Q: What does rev-vdW-DF2 give for an adlayer of CO on Al-terminated Al3Ta(110) (1.4 nm² cell)?
A: The work function Φ at 0.7 nm⁻² is 4.21 eV, the layer-averaged Bader charge of the adsorbates at a surface density of 0.7 nm⁻² is -0.73 e, the work function Φ at 2.2 nm⁻² is 4.60 eV, the layer-averaged Bader charge of the adsorbates at a surface density of 2.2 nm⁻² is -0.74 e, the work function Φ at 4.3 nm⁻² is 5.21 eV and the layer-averaged Bader charge of the adsorbates at a surface density of 4.3 nm⁻² is -0.82 e.

Q: What does HSE06 give for Ta on C's site in 3C-SiC [F-43m] (charge +3, Ta relaxed off the site, like an interstitial beside a vacancy)?
A: The length of each of the 3 shortest Ta–C contacts, counting neighbors of Ta and of its unrelaxed position is 2.10 Å, the spring constant for stretching between tantalum and each of the 3 closest carbon atoms adjacent to it or to its initial position is 12.3 eV/Å², the length of each of the 3 shortest Ta–Si contacts, counting neighbors of Ta and of its unrelaxed position is 2.33 Å, the spring constant for stretching between tantalum and each of the 3 closest silicon atoms adjacent to it or to its initial position is 19.1 eV/Å², the d(Ta–Si) for the 4th closest Si atom among the neighbours of Ta and of its initial site is 3.15 Å and the stretching constant k(Ta–Si) for the 4th nearest Si among atoms neighboring Ta or its starting site is 0.1 eV/Å².

Task: estimate the PBEsol result for wurtzite-type Al0.75Sc0.25N containing O at 6.25% of anion sites and charge-balancing cation vacancies at 2.08% of cation sites ((0001) film, equibiaxial strain +2%, one SQS realization, cell contents Al35Sc12N45O3) (remark: not checked against measurements).
Answer: static k value perpendicular to the c-axis at fixed strain 9.70 and low-frequency dielectric constant for E ∥ c, clamped cell 13.50

Q: What does r2SCAN give for θ-CuAl2 with Mo substituted on Al sites at the (101)[010] symmetric tilt grain boundary (substitutional at an Al site 2.4 Å from the GB plane, one solute per 0.92 nm²) (remark: not checked against measurements; a lower structure of the clean boundary exists)?
A: The segregation energy from substitutional solution in the CuAl2 bulk (negative when the solute is bound) is -0.12 eV.

Q: What does r2SCAN+rVV10 give for TaCl5 on the (101) surface of α-cristobalite SiO2 carrying 4.9 Si–CH3 groups per nm² (associative (non-dissociative) adsorption at 0.61 nm⁻²) (remark: not checked against measurements)?
A: The ΔE_ads (negative means binding) is -0.36 eV.

Q: What does transition-state theory on r2SCAN+rVV10 give for the reaction SiH4 → SiH3* + H* on a-Al2O3 slab with 7.2 surface OH per nm² (surface cell area 1.11 nm², p = 10 Pa) (remark: this method missed its lab check on sticking probabilities; includes a surface proton's move; one patch of a glass that a learned potential made; the slab has a lower form; with estimated vibrations)?
A: The log10 of the pre-exponential factor for the reaction from the adsorbed state in s⁻¹ at 250 °C is 10.5 and the log10[k(250 °C)/s⁻¹] for the adsorbed precursor state reacting is 1.3.

Q: What does r2SCAN+rVV10 give for an orthorhombic (Pca2_1) Hf0.5Zr0.5O2(001) ferroelectric capacitor with Ti-terminated TiN(111) electrodes at zero bias (8 cation planes thick, ordered alloy, rock-salt TiN strained to fit the film, abrupt single-domain model, polarization counted from cubic fluorite, with 1 O added for each outermost cation at its top interface) (remark: not checked against measurements)?
A: The Eup − E_down per unit area is -0.15 J m-2 and the bias VTE on the top electrode for degenerate ±P states (linear approximation) is 0.17 V.

Q: What does ωB97M-V//ωB97X-D3(BJ) give for the reactant complex of the gas-phase ligand exchange Ni(CH2CHCH2)Cp + Al(CH3)3 → Ni(CH3)Cp + Al(CH2CHCH2)(CH3)2 (singlet) (remark: not checked against measurements)?
A: The relative enthalpy at 298 K (vs. separated reactants) is -30.5 kJ mol⁻¹.

Q: What does PBE0-D3(BJ)//ωB97X-D3(BJ) give for the gas-phase ion-pair formation e⁻ + GeH2F → GeHF⁺ + H⁻ + e⁻ (remark: not checked against measurements)?
A: The reaction threshold energy from thermochemistry at 0 K is 10.93 eV.

Q: What does HSE06 give for a Cr-for-Ge substitution in rhombohedral GeTe (remark: this method missed its lab check)?
A: The highest thermodynamically stable charge state is 0.00 e and the lowest stable net charge is -1 e.

Task: estimate the rev-vdW-DF2//r2SCAN+rVV10 result for trimethylaluminium adsorbed on a full inhibitor layer of aniline (bound by aniline → C6H6N* + ½ H2; 1.9 per nm²) on bare Ru(0001) (1.57 nm² cell) (remark: not checked against measurements).
Answer: molecular adsorption energy (negative if bound) -1.31 eV

Task: estimate the rev-vdW-DF2 result for Mo(NH)(PF3)3 adsorbed on Mo/N-terminated β-Mo2N(001) (remark: this method missed its lab check; some starts fell apart, so it may be short-lived).
Answer: energy of formation from Mo(s), HF(g), PH3(g), NH3(g) and H2(g) -8.03 eV

Task: estimate the r2SCAN+rVV10 result for a top Zr atom (originally bonded to 6 F) carrying 3 CH3 (the surface has 3 F fewer) on ZrF4 (amorphous) (A = 1.39 nm² per surface cell) (remark: one site of one small amorphous model).
Answer: Bader partial charge on the zirconium atom 2.48 e, total Bader charge on the ligands -1.40 e, displacement of the Zr atom toward the vacuum 0.29 Å, d_min(Zr–surface) 2.07 Å and no. of Zr-surface bonds left 4

Q: What does r2SCAN on r2SCAN+rVV10 geometries give for a surface Ga atom (bonded to 3 O, and to O of the adsorbate; 1.3 Å below the adsorbate-free surface's top heavy atom) beside intact adsorbed CO2 on amorphous InGaZnO4 surface with OH at an areal density of 6.9 nm⁻² (0.86 nm⁻² coverage) (remark: one small patch, and a learned potential made the glass; the surface is metastable, as it has a lower form; at best metastable, as a reacted form is lower; a bond of the surface opens)?
A: The Bader atomic charge q(Ga) in the electronic ground state is 1.91 e and the Bader atomic charge q(Ga) in the core-hole final state, hole charge counted is 2.31 e.

Q: What does HSE06 give for a N-for-O substitution in HfZrO4 [Pc] (polar orthorhombic phase, Hf and Zr in alternate (001) planes, charge 0, spin 1/2, on the O site with 2 Hf and 1 Zr at a mean 2.11 Å, about C1 symmetry, nucleus: O with 2 Zr at 2.03 to 2.15 Å and 1 Hf at 2.13 Å, 2.82 Å from the atom with the most spin) (remark: this charge is never the stable one)?
A: The isotropic hyperfine interaction with the oxygen-17 nucleus is -9.35 MHz, the electron–nuclear dipolar coupling constant T for ¹⁷O (A∥ = A_iso + 2T) is -4.14 MHz, the electric quadrupole interaction constant eQV_zz/h of O-17 is 1.80 MHz, the EFG asymmetry parameter η is 0.83, the ∫(ρ↑ − ρ↓) dV over the atom's Voronoi cell is 0.023 electrons and the integrated s spin density inside the atomic PAW sphere is 0.001 electrons.

Task: estimate the RPBE result for Be at a substitutional site in bcc Mo (remark: the same calculation in PBEsol missed its lab check).
Answer: relaxation volume -5.1 Å³, slope of the defect formation energy versus biaxial strain in the (110) plane (tensile positive) 87 meV/% and strain derivative of the defect formation energy under uniaxial tension along [100] 39 meV/%